Computed values

Crystal; Case; Functional; Remark; Result
amorphous Ga-Zn mixed oxide with a molar Ga-to-Zn ratio of 2:1; "Ga atom (bonded to 5 O; 3.54 Å from the defect) at interstitial H (charge -1; as H on metal; nearest metals Ga at 1.6 Å, Ga at 3.3 Å, Ga at 3.4 Å, Ga at 3.5 Å and Ga at 3.5 Å)"; HSE06 on r2SCAN geometries; "such values missed their lab check; a learned potential made the glass; usually not the lowest form at this charge"; quadrupole coupling C_Q of ⁷¹Ga -18.1 MHz
GaF3(01-12) (6-fold coordinated site); ligand transfer F* + Hacac → acac* + HF, which hands acac to a top Ga atom (originally bonded to 6 F), simulation cell with a 2.01 nm² cross-section parallel to the surface; HSE06-D3(BJ)//r2SCAN+rVV10; not checked against measurements; "adsorption energy before reaction (negative if bound) -2.02 eV; reaction energy (from the separated reactants to the separated products) -1.16 eV"